Calculated properties

HSE06 on r²SCAN geometries gives an O atom (bonded to 3 Ga; 2.76 Å from the defect) (the higher in coupling of 2 such) at an O vacancy holding one H (charge +1; as H on metal; the missing O was bonded to 3 Ga; nearest metals Ga at 1.9 Å, Ga at 2.2 Å, Ga at 2.6 Å, Ga at 2.7 Å and Ga at 2.9 Å) in amorphous Ga2O3 (remark: such values missed their lab check; a learned potential made the glass) a quadrupole coupling C_Q of ¹⁷O of 5.48 MHz.
r²SCAN+rVV10 predicts that a rearranged form of fluorinated hexagonal La2O3(0001), with F, after adsorbing 6.7 HF per nm² (1.20 nm² cell) (remark: a rebuilt layer, which a real surface needn't reach) has a highest occupied level of the slab's upper half (relative to vacuum) of -6.22 eV and a lowest unoccupied level of the slab's upper half (relative to vacuum) of -1.04 eV.
HSE06 gives O on N's site with added H near the interface of Si3N4 on the polar faces of Al0.25Ga0.75N (4.1 Å into the Al0.25Ga0.75N from interface 1, the metal face, (0001), of Al0.25Ga0.75N against Si3N4) (remark: one site in one model; the passivant doesn't stay bonded at the defect; its depth differs with its charge; not checked against measurements) a passivation reaction energy (negative if exothermic) exchanging atoms with H2 molecules (Fermi level at mid-gap of Al0.25Ga0.75N) of 1.34 eV.
PBEsol on r²SCAN geometries gives Ta-site Fe (Fe$_\text{Ta}$) in TaN [P-62m] (the lowest of the inequivalent sites, rich limits set by the pure elements or spontaneous vacancies, ignoring other compounds) (remark: not checked against measurements; may not be converged with the cell's size) a solution energy (Ta-rich, Fe from bulk Fe) of 2.54 eV and a solution energy (N-rich, Fe from bulk Fe) of -0.15 eV.
r2SCAN predicts that a Ga atom (neighbours O at 1.88, 1.93, 1.95, 1.95 and 1.98 Å; nearest metal Zn at 2.90 Å; 2.38 Å from the defect) at interstitial H (charge +1; as a hydroxyl; nearest metals Ga at 2.4 Å, In at 2.6 Å, Ga at 2.6 Å, In at 2.9 Å and In at 2.9 Å) in amorphous In-Ga-Zn-O (In:Ga:Zn = 3:1:1) (remark: not checked against measurements; a learned potential made the glass; without the cell's charged background, about 0.2 eV higher per unit of positive charge; with the core hole its sign may differ) has an initial-state Ga 1s binding-energy shift (relative to its element's mean in the defect-free film) of 0.00 eV and an initial-state Ga 1s binding-energy shift (relative to the same atom without the defect) of 0.27 eV.
HSE06 ΔSCF on r²SCAN+rVV10 geometries gives a surface Zn atom (bonded to 3 O, and to N of the adsorbate; 1.2 Å below the adsorbate-free surface's top heavy atom; one of 2 alike) beside the adsorbed product of the step O-H* + Sn(tBu)(NMe2)3 → O-Sn(tBu)(NMe2)2* + HNMe2 on hydroxylated (0001) surface of wurtzite ZnO with 5.6 bridging OH groups per nm² (coverage 0.92 per nm²) (remark: its lab check passed, but had no case like this; the slab has an unscreened polarization field; the slab's own field lowers the top's lines by roughly 0.2 eV against the substrate's; its calibration, in a metal, may not carry over; the product may have lower forms) a core-level Zn 2p3/2 binding energy (from the vacuum level of the adsorbate-free surface, calibrated to one measured line) of 1024.16 eV.
r2SCAN predicts that an In atom (bonded to 6 O at 2.20 to 2.34 Å) in amorphous In-Ga-Zn-O (In:Ga:Zn = 2:3:1) (defect-free, quenched sample 7) (remark: such values missed their lab check, which had only other elements; a learned potential made the glass; the sign means little, as η is near 1) has a quadrupole coupling C_Q of ¹¹⁵In of -152 MHz and a field-gradient asymmetry η of 0.98.
r2SCAN gives the Li interstitial neighboring Hf-site Sr (Li$_\text{i}$–Sr$_\text{Hf}$) in monoclinic HfO$_{2}$ [P2$_{1}$/c] (net spin 0 μB at charge +1 and 1 μB at charge 0) (remark: one charge is never the lowest (negative U); such energies were too low in their lab check) a vertical emission energy if radiative (electron capture at charge +1) of 0.15 eV.
optB86b-vdW on r²SCAN geometries predicts that gallium impurity atoms dissolved in HfC [Fm-3m] (rich limits set by the pure elements or spontaneous vacancies, ignoring other compounds) (remark: the same calculation in r2SCAN missed its lab check) has an equilibrium activation energy of diffusion by C vacancies, from its most stable site (Hf-rich) of 3.22 eV and an equilibrium activation energy of diffusion by C vacancies, from its most stable site (C-rich) of 4.65 eV.
LAK with a full core hole on r²SCAN geometries gives an O atom (neighbours Ga at 1.82 Å (which has 4 O), Ga at 1.85 Å (4 O), Ga at 1.97 Å (6 O)) in amorphous In-Ga-Zn-O (In:Ga:Zn = 1:4:1) (defect-free, quenched sample 8, 1 eV broadening, energy scale calibrated to ZnO's measured peak) (remark: such values missed their lab check; a learned potential made the glass) an onset of the O K-edge absorption (where the cross-section reaches 0.25 Mb) of 532.74 eV, a centroid of the O K-edge absorption (over 528 to 548 eV) of 538.85 eV, a peak energy of the O K-edge absorption (1st of 3 peaks) of 534.9 eV, a peak energy of the O K-edge absorption (2nd of 3 peaks) of 537.9 eV and a peak energy of the O K-edge absorption (3rd of 3 peaks) of 540.1 eV.
HSE06 predicts that one F atom replacing one O atom in a-InGaZnO$_{4}$ cooled at a rate of 3 K ps⁻¹ (at an O site originally bonded to Zn at 1.96 Å, Ga at 2.02 Å, In at 2.19 Å, In at 2.26 Å) (remark: a learned potential made the glass; not checked against measurements; one site in one model) has a Fermi level, counted upwards from the conduction band minimum, at which the ion takes two electrons and parts into a neutral O vacancy and a distant ion (charge +1) of 0.69 eV.
r2SCAN predicts that BAs [F-43m] (under a constant hydrostatic tension of 2 GPa, in tension along [100], other stresses relaxed, stress and strain counted from the hydrostatic state) has a volume change (at 1% tensile strain) of 0.7 %, a volume change (at 2.5% tensile strain) of 1.7 %, a volume change (at 5% tensile strain) of 3.6 %, a volume change (at 7.5% tensile strain) of 5.5 %, a volume change (at 10% tensile strain) of 7.7 % and a volume change (at 12.5% tensile strain) of 9.9 %.
r2SCAN gives Y-site Cu (Cu$_\text{Y}$) in cubic Y$_{2}$O$_{3}$ [Ia-3] (on the Y site with 6 O neighbours at a mean 2.28 Å, net spin 1 μB at charge +1 and 2 μB at charge 0, in a metastable form at charge +1) (remark: may be a broken-symmetry spin state; such energies were too low in their lab check) a vertical emission energy if radiative (electron capture at charge +1) of 3.56 eV.
harmonic transition-state theory on rev-vdW-DF2 predicts that loss of an H atom from surface-bound Mo((CH$_{3}$)$_{3}$CN)2(N(CH$_{3}$)$_{2}$)2, leaving Mo((CH$_{3}$)$_{3}$CN)2(CH$_{3}$NCH$_{2}$)(N(CH$_{3}$)$_{2}$)* and H* on Mo(110) with a 24.0 B/nm² precoverage (1.75 nm² cell) (remark: this method missed its lab check on clean surfaces' barriers; the search may have missed a lower arrangement of the layer; the products may have a lower form, or attract) has a log10 of the backward rate constant in s⁻¹ (300 °C, per site at unit coverages) of 6.2.
r2SCAN gives an O atom (bonded to 1 In and 3 Zn; 2.73 Å from the defect) at an O vacancy holding one H (charge -1; as H on metal; the missing O was bonded to 2 In and 2 Zn; nearest metals Zn at 1.9 Å, In at 2.1 Å, In at 2.3 Å, Zn at 2.7 Å and Zn at 3.2 Å) in amorphous ternary oxide containing indium and zinc in a mole ratio of 1 to 2 (remark: such values missed their lab check; a learned potential made the glass; it may ionize in a larger cell; metals trap two of the electrons, and in HSE06 such forms are almost never as stable as charge +1) a quadrupole coupling C_Q of ¹⁷O of 1.62 MHz and a field-gradient asymmetry η of 0.88.
DLPNO-CCSD(T)/CBS//B3LYP-D4 plus ωB97M-V/SMD solvation gives OH⁻-mediated Si–O bond scission in the SiO$_{2}$ model cluster Si(OSiH$_{3}$)F$_{2}$-OSiH$_{3}$ in water (1 further explicit water, etchant at 1 mol/L, associative path) (remark: this method missed its lab check; in ωB97M-V/SMD it lies below a neighboring minimum, so is no barrier from that side; with so few waters the separated reactants lie too high, so the etchant seems too reactive) a Gibbs energy of the first transition state relative to the separated reactants (Si-O forms and H transfer, 25 °C) of 27.9 kJ/mol.